Simulation summary

BiYAl$_2$O$_6$ (Cm) | DFT-PBEsol (remark: doubtful: the cell and its end members may not have kept one structure) | energy of mixing ΔE$_{mix}$ (reference states: AlBiO$_3$ and AlYO$_3$, both in space group C2/m): 25.20 meV per atom